Ta₂C(0001)/MgO₂H₂(0001) stack / r2SCAN+rVV10 / shortest interatomic distance across the interface 2.08 Å / interface dipole 4.48 eV
Pm-3m YZn(100) on F-43m ZnS(100) / r2SCAN+rVV10 with HSE06 band edges (remark: this method failed a lab check: a barrier's change between two metals on one substrate) / n-type Schottky barrier height 1.52 eV / p-type Schottky barrier height 1.88 eV